Computed values

When rutile-phase TiO₂ containing 1 Be and 1 W in place of Ti atoms per 8 formula units (lowest-energy config. found, stress = 0, SG P1, ideal rutile axes, a ≤ b) is calculated with DFT-LDA (remark: not checked against measurements; the rutile cell is partly reconstructed; the cell is polar, so this may be a frozen ferroelectric's response; undoped rutile TiO2 comes out much too soft; includes local shifts around the defects), the ionic polarization P_ion (nominal charges) is 22.3 μC/cm².